Within hybrid DFT (HSE06), La₂Os₄GaCu₃C₂ in #107 is found to have a ΔEf of -0.11 eV per atom.
Within DFT (r2SCAN), a neutral Ga interstitial in SrLaGa2 in P-1 (32-atom cell) is found to have a maximum change in position of a host atom of 0.473 angstrom.
The Cr_Si defect in Ag₄SiO₄ (silver orthosilicate) in #86 (1/4 substitution) was studied in r2SCAN+rVV10, where its calculated largest eigenvalue gap in the neighborhood of the Fermi level equals 0.521 eV and its calculated E_LUMO − E_HOMO equals 0.521 eV.
Within hybrid DFT (HSE06), Ti₃Ni₃GeSi₂(101̄0) in #189 (15.8 Å thin film) is found to have a calculated band gap of 0.00 eV.
Zr₃TiCo₄Ni₄Zn₄ in #121 was studied in DFT (r2SCAN), where its density equals 8.261 g/cm³, its avg. NN distance rNN equals 2.535 angstrom, its cell length a equals 5.734 angstrom, its length of lattice vector c equals 12.88 angstrom, its average distance d_avg from Ti to the 12 nearest atoms equals 2.612 angstrom and its average distance d_avg from Zr to the 12 nearest atoms equals 2.707 angstrom.
Within DFT-PBEsol, In₂GaAlTe₄(100) in #5 (7.0 Å thin film) is found to have a surface energy γ of 0.34 J/m².
Ba2Cu3O5 in Cmmm was studied in optPBE-vdW, where its D(E) averaged from about 0.2 eV below to about 0.2 eV above EF equals 0.337 states/eV per atom.
The In_Tl defect in PdTl₂F₆ in #164 (1/6 substitution) was studied in hybrid DFT (HSE06), where its substitution energy E_sub equals 0.50 eV.
Within DFT (r2SCAN), the (001) surface of CoPtSi2 in P21 (9.4 Å film) is found to have a surface energy γ of 1.10 J/m².
YCu₄Al₂(101) in #139 (11.9 Å thin film) was studied in PET-OMat-S (machine-learned potential), where its surface energy γ equals 1.42 J/m².
CdIn₂S₂Se₂ in #5 was studied in hybrid DFT (HSE06), where its calculated largest eigenvalue gap in the neighborhood of the Fermi level equals 2.123 eV and its calculated E_LUMO − E_HOMO equals 2.123 eV. Measurements on CdIn2S2Se2 (phase not stated) find a band gap of 1.95 eV (298 K).
AcTlSe₂(112̄0) in #166 (6.8 Å thin film) was studied in DFT (r2SCAN), where its electron affinity equals 2.82 eV.
PdGaAl in #107 was studied in r2SCAN+D3(BJ)-ATM, where its ΔEf equals -0.52 eV per atom.
Within DFT-PBEsol, BaIn₂Po₄ in #97 is found to have a bulk modulus B0 of 23 GPa.
Within DFT (LDA), K₂NaNbSe₄(100) in #121 (15.9 Å thin film) (remark: doubtful: it includes the strain energy of another functional's geometry) is found to have a surface energy γ of 0.25 J/m².
Within DFT-PBEsol, the (10-10) surface of MgPdGa in P-62m (8.5 Å film) is found to have a D(E) averaged from about 0.2 eV below to about 0.2 eV above EF of 0.407 states/eV per atom.